With derived from a search for surface states (r2SCAN), we obtain for Ag₂BeSnS₄ (I4̄2m, no. 121) (remark: may differ on a face or cut of like energy) a surface-to-bulk band gap ratio (semilocal DFT) of 100 %.
Calculations on TlPrS2 (R-3m) with derived from a search for surface states (r2SCAN+rVV10) (remark: 4f levels left out) yield a surface-to-bulk band gap ratio (semilocal DFT) of 100 %.
Calculations on ZnSn(BO3)2 (R-3) with derived from a search for surface states (r2SCAN) (remark: may differ on a face or cut of like energy) yield a surface-to-bulk band gap ratio (semilocal DFT) of 92 %.
Calculations on CuRhSnS₄ (Imma, no. 74) with derived from a search for surface states (r2SCAN) (remark: may differ on a face or cut of like energy) yield a surface-to-bulk band gap ratio (semilocal DFT) of 0.00 %.